DFT results

Formula	Space group	Theory	Remark	Threshold energy for direct absorption of 1 per micrometer [eV]	Theoretical absorption onset energy minus bandgap [eV]	Threshold energy for direct absorption of 10 per micrometer [eV]	α_direct at λ = 589 nm [per μm]	Photovoltaic efficiency limit of a 0.5 μm film from direct optical transitions [%]
CsNbV2O8	P21/m	r2SCAN shifted to the HSE06 gap	-	4.08	0.07	4.36	0.00	0.0
PdP2O6	C2/c	r2SCAN shifted to the HSE06 gap	-	3.99	0.09	5.79	0.00	0.0
C9H8CuN4O3	P-1	r2SCAN+rVV10 shifted to the HSE06 gap	-	3.43	0.13	4.03	0.00	0.8
SrAgIrF6	P-31c	r2SCAN shifted to the HSE06 gap	-	4.10	0.33	5.54	0.00	0.0
Li2Mn(CO3)(PO4)	P21/m	r2SCAN+U shifted to the HSE06 gap	-	2.97	0.19	3.24	0.00	4.2
C14H13N3O4S	P-1	r2SCAN+rVV10 shifted to the HSE06 gap	-	2.89	0.09	3.04	0.00	4.8
C12H8CuN8NiO4	C2/c	r2SCAN+rVV10 shifted to the HSE06 gap	-	3.44	0.29	3.49	0.00	0.7
TbDyCu2O4	P-3m1	r2SCAN shifted to the HSE06 gap	4f levels left out	4.02	0.10	4.07	0.00	0.0
CsGdS2	P63/mmc	r2SCAN+rVV10 shifted to the HSE06 gap	-	3.58	0.47	3.73	0.00	1.5
C13H13NO2	P21	r2SCAN+rVV10 shifted to the HSE06 gap	-	3.81	0.10	4.33	0.00	0.2
TiNb2O7	Cm	r2SCAN shifted to the HSE06 gap	-	3.98	0.45	4.56	0.00	0.1
FrSnS3	P-1	r2SCAN+rVV10 shifted to the HSE06 gap	-	2.94	0.19	3.55	0.00	4.5